Simulation summary

PET-MAD, on structures that it relaxed and DFT didn't run on hexagonal Mn1 Sc1 Si1 [P-62m], (11-21)-oriented surface (remark: on the MnSi side of (11−21), next to Mn and Sc) finished: activation energy for CH4* dissociation (ML potential energies and geometries) = 0.32 eV, MLIP transition-state energy for CH4 dissociation on MLIP-relaxed structures = -0.12 eV, machine-learned force field (MLFF) energy of side-by-side CH4 dissociation products at MLFF-optimized geometries = -1.42 eV